First-principles data

Task: estimate the r2SCAN meta-GGA result for the neutral V_Ag defect (next to 6 Ag and 8 Sc) in Sc3CoAg2 in Cmmm, No. 65 (36 atoms/cell).
Answer: electronic density of states near the Fermi level (within about 0.4 eV) 0.747 states/eV per atom

Q: What does r2SCAN meta-GGA give for a (11-20) slab of Sc2TeSe in P-6m2, No. 187 (slab thickness = 9.7 Å)?
A: The average nearest-neighbor distance is 2.735 Å, the vertical distance between the film's topmost and bottommost nuclei is 8.519 Å and the minimum interatomic distance is 2.632 Å.

Task: estimate the DFT (PBEsol) result for the (010) surface of In4GaAs3Sb2 in Cm (8.7 Å film).
Answer: E_surf 0.46 J m⁻²

Q: What does PBEsol+DMFT give for FeAu3Al2 in P4/mmm, No. 123?
A: The largest local d moment surviving at long times in the paramagnet is 2.581 Bohr magnetons and the maximum instantaneous local moment of a d shell is 2.737 Bohr magnetons.

Q: What does DFT (PBEsol) give for VCr4Al in P4/mmm?
A: The electronic density of states near the Fermi level (within about 0.2 eV) is 0.829 states/eV per atom, the spin polarization around the Fermi energy is -0.81 %, the arithmetic mean of the Voigt and Reuss shear moduli is 101.8 GPa, the E_VRH is 258.3 GPa, the elastic stiffness coefficient c11 is 345.5 GPa and the elastic stiffness coefficient c12 is 59.74 GPa.

Q: What does r2SCAN meta-GGA give for the neutral V_Ca defect in CaAg5 in F-43m, No. 216 (24-atom cell, Ca-rich growth conditions) (remark: doubtful)?
A: The formation enthalpy is 2.39 eV.

Task: estimate the r2SCAN meta-GGA result for neutral antisite vanadium on the molybdenum sublattice in TaVMoC2 in R3m, No. 160 (35 atoms/cell).
Answer: electronic density of states near the Fermi level (within about 0.4 eV) 0.574 states/eV per atom

Task: estimate the HSE06 hybrid DFT result for a (11-20) slab of Ta2NbWC3 in R3m, No. 160 (slab thickness = 4.6 Å) (remark: doubtful: it includes the strain energy of another functional's geometry).
Answer: E_surf 3.27 J m⁻²

Task: estimate the r2SCAN meta-GGA result for a sheet of CrSb3S8 in R-3m (1 layer).
Answer: electronic density of states near the Fermi level (within about 0.2 eV) 0.282 states/eV per atom, spin polarization around the Fermi energy 2.50 % and largest atomic spin magnetic moment 2.562 Bohr magnetons

Q: What does r2SCAN meta-GGA give for Sr3YZn4 in P4/mmm, No. 123?
A: The ΔH_f is -0.21 eV atom⁻¹.

Task: estimate the HSE12s result for a (11-20) slab of TiAuAl in P63/mmc, No. 194 (slab thickness = 4.4 Å).
Answer: electronic density of states near the Fermi level (within about 0.2 eV) 0.826 states/eV per atom

Task: estimate the DFT (PBEsol) result for Mg2Cd2S3Se in Cm, No. 8.
Answer: arithmetic mean of the Voigt and Reuss shear moduli 16.45 GPa, E_VRH 44.97 GPa, isotropic Poisson ratio (VRH) 0.366, polycrystalline longitudinal elastic wave velocity v_l 4.526 km s⁻¹ and polycrystalline transverse sound velocity 2.078 km s⁻¹

Task: estimate the HSE06 hybrid DFT result for a (010) slab of FeRhS4 in P21/c, No. 14 (slab thickness = 8.2 Å).
Answer: work function Φ 4.69 eV

Q: What does BEEF-vdW give for the Bi_Se defect (site 1 of 4) in Ti2NbMoSe8 in P1, No. 1 (1 of 32 replaced)?
A: The electronic density of states near the Fermi level (within about 0.4 eV) is 0.611 states/eV per atom.

Task: estimate the DFT (PBEsol) result for Sn substituting for Hf in Ti3Hf2C2N3 in R-3m (1 in 8).
Answer: substitution energy 6.08 eV

Task: estimate the DFT (PBEsol) result for SrPtZn in P-6m2, No. 187.
Answer: calculated band gap E_g 0.00 eV